Neutral antisite Pt on the Ge sublattice (9-fold site) in Ca2PtGe2 (C2/m, #12) (30-atom cell, chemical potentials of the pure elements) was studied in r2SCAN+SOC (remark: doubtful: it includes the strain energy of another functional's geometry), where its formation energy equals 0.07 eV.